Calculated properties

Crystal; Symmetry; Theory; Electronic dielectric constant used for the polaron calculation; Static dielectric constant ε0 in the Fröhlich polaron model; Saturation drift velocity vs in the textbook approximation [10⁵ m/s]
SrGa2O4; C2; r²SCAN; 3.18; 11.8; 1.05